First-principles data

Compound	Space group	System	Theory	Result
TaNbP2	R-3m	-	DFT-PBE	ρλ figure of merit for basal-plane transport 5.972 10⁻¹⁶ Ω m²; ρ × λ parallel to the c axis 6.076 10⁻¹⁶ Ω m²
Ga2NP	P-3m1, No. 164	-	DFT-PBEsol	calculated electronic band gap 0.00 eV
Ni2Ta	I4/mmm, No. 139	at a pressure of 5 GPa	WC	DOS within ~0.2 eV of E_F 0.439 states/eV per atom; average Fermi velocity 4.196 10⁵ m/s
ZrPb	Pm-3m	-	PET-OMat-S (machine-learned potential)	average volume per atom 24.1 A^3/atom
Sn2Os2Ho	I4/mmm, No. 139	-	DFT-PBE	net magnetization 0.71 μB per atom
NbScCl8	P2, No. 3	-	SevenNet-l3i5+D3(BJ) (machine-learned potential)	polycrystalline shear modulus in the Voigt-Reuss-Hill approximation 6.70 GPa; isotropic Young's modulus in the Voigt–Reuss–Hill (VRH) scheme 16.76 GPa
PtNiGe2	Pmc21	-0.5% uniaxial strain along [100]	DFT-PBE	maximum first-shell bond length around platinum 2.927 Å; average transverse strain 0.163 %
Sn2SrBaSe6	Imm2, No. 44	-	PET-MAD-S 1.6 (machine-learned potential)	formation energy per atom -1.08 eV per atom
In6P3As2Sb	P-4m2, No. 115	-	SevenNet-l3i5 (machine-learned potential)	formation energy per atom -0.21 eV per atom
Mo4WTaP6	Pmm2, No. 25	(010) in-plane biaxial strain of -0.8%	DFT-PBEsol	average volume per atom 14.2 A^3/atom
NbZrS3Te	P3m1, No. 156	-	PBE+D3(BJ)	formation energy per atom -1.10 eV per atom
Zn2MgO3	Cm, No. 8	-	DFT-PBEsol	minimum distance from Zn to any other atom 1.971 Å